We ran PBEsol on the (110) surface of BaZnO₂ in #33 (9.6-Å-thick slab) and found that its ionization energy is 2.85 eV.